Calculations on Ga2AlSb3 (P63mc) with B3PW91 yield a calculated smallest direct gap of 1.252 eV.
With HSE06 hybrid DFT, we obtain for GaPSSe3 (P1) (+1% biaxial strain in the (001) plane) a calculated smallest direct gap of 2.940 eV.
Calculations on rhombohedral ordered AlP0.875As0.125 (R3m, No. 160) with HSE06 hybrid DFT yield a calculated smallest direct gap of 3.017 eV.
Calculations on monoclinic ordered Cd0.25Hg0.5Zn0.25S (Cm, No. 8) (-1.5% axial strain along [100] at fixed cross-section) with GLLB-SC yield a calculated smallest direct gap of 1.229 eV.
With rMGGAC, we obtain for monoclinic HgLiBr3 (C2/m, No. 12) a calculated smallest direct gap of 2.979 eV.
With HSE06 hybrid DFT, we obtain for trigonal GaSrNaF6 (P312, No. 149) a calculated smallest direct gap of 8.610 eV.
Calculations on K3RbCl4 (Cmmm) with HSE06 hybrid DFT yield a calculated smallest direct gap of 6.421 eV.
Measurements on Ca2SnO4 (Pbam) at ambient pressure find a band gap of 5.05 eV. Calculations on Ca2SnO4 (Pbam) (at 3 GPa) with HSE06 hybrid DFT yield a calculated smallest direct gap of 4.733 eV.